Simulation summary

Calculations on a (010)-oriented surface of Cu2HgSiSeTe3 [Cm, monoclinic] (12.8-Å-thick slab) with LDA (remark: doubtful: it includes the strain energy of another functional's geometry) yield a surface energy per unit area of 0.57 J m-2. With AM05, we obtain for a (11-20)-oriented surface of RbNaPb2As2 [P3m1, trigonal] (10.7-Å-thick slab) (remark: doubtful: it includes the strain energy of another functional's geometry) a surface energy per unit area of 0.39 J m-2. Calculations on the (10-10) surface of Sc3ZnGa3Ge2 [P-62m] (5.9 Å film) with HSE06 (remark: doubtful: it includes the strain energy of another functional's geometry) yield a surface energy per unit area of 1.01 J m-2. Calculations on a (100)-oriented surface of Cu2AlTeSe2 [Cmc2_1, orthorhombic] (17.7-Å-thick slab) with PET-MAD-S 1.6 (machine-learned potential) yield a surface energy per unit area of 0.35 J m-2. With r²SCAN, we obtain for a (11-20)-oriented surface of BaInGe [P3m1, trigonal] (6.8-Å-thick slab) a surface energy per unit area of 0.64 J m-2. With r2SCAN+D4, we obtain for the (100) surface of CdZn2S3 [Imm2] (3.9 Å film) a surface energy per unit area of 0.51 J m-2. Calculations on a (010)-oriented surface of Ca2SnSe4 [Pbam, orthorhombic] (5.8-Å-thick slab) with GGA-PBEsol yield a surface energy per unit area of 0.64 J m-2. Calculations on the (100) surface of MgPt5Ag2 [I4/mmm] (3.9 Å film) with PET-MAD-S 1.6 (machine-learned potential) yield a surface energy per unit area of 1.67 J m-2. Calculations on a (101)-oriented surface of Rb4SSe [P4/mmm, tetragonal] (13.5-Å-thick slab) with r²SCAN yield a surface energy per unit area of 0.17 J m-2. Calculations on a (001)-oriented surface of TiNb2 [Cmcm, orthorhombic] (9.5-Å-thick slab) with SevenNet-0 (machine-learned potential) yield a surface energy per unit area of 2.08 J m-2. Calculations on the (110) surface of WAgCu [I4mm] (13.5 Å film) with r²SCAN yield a surface energy per unit area of 1.99 J m-2. With optB88-vdW, we obtain for a (311)-oriented surface of RhIn2 [Fm-3m, cubic] (11.4-Å-thick slab) (remark: doubtful: it includes the strain energy of another functional's geometry) a surface energy per unit area of 1.23 J m-2. Calculations on the (101) surface of YB2C2 [I4/mcm] (6.4 Å film) with HSE06 (remark: doubtful: it includes the strain energy of another functional's geometry) yield a surface energy per unit area of 1.85 J m-2. With GGA-PBEsol, we obtain for a (001)-oriented surface of Zr5Te4 [I4/m, tetragonal] (7.6-Å-thick slab) a surface energy per unit area of 1.34 J m-2. Calculations on a (110)-oriented surface of AuCuF6 [P2_1/c, monoclinic] (8.6-Å-thick slab) with GGA-PBEsol yield a surface energy per unit area of 0.50 J m-2. Calculations on a (010)-oriented surface of NbMo4 [Fmmm, orthorhombic] (9.0-Å-thick slab) with r²SCAN yield a surface energy per unit area of 2.88 J m-2.